Computed values

| formula | symmetry | theory | result |
|---|---|---|---|
| Ge6MnSe8 | R-3, #148 | HSE06 | calculated energy gap 0.1 eV |
| AgBr2Se6 | P-1, #2 | r2SCAN+rVV10 | intraband plasma frequency 0.33 eV; root mean square (RMS) electron velocity on the Fermi surface 1.23 ×10⁵ m/s; product of resistivity and mean free path 635 ×10⁻¹⁶ Ω m²; smallest principal plasma frequency 0.17 eV; maximum plasma frequency 0.45 eV; ρ_0λ along the best axis 379 ×10⁻¹⁶ Ω m² |